First-principles data

LaO3Y (space group Imma), +2% (100) biaxial strain by GGA-PBEsol → volume per atom 15.5 Å³/atom
Cu2TiSeTe2 (space group Cmc21) by SevenNet-0 (machine-learned potential) → ΔHf -0.44 eV/atom
YSc2GaN4 (space group P1), Cm order with 46% unlike pairs by HSE → volume per atom 11.8 Å³/atom
HfTiNbSn (space group P4mm), +0.8% biaxial strain in the (001) plane by HSE → calculated band gap Eg 0.00 eV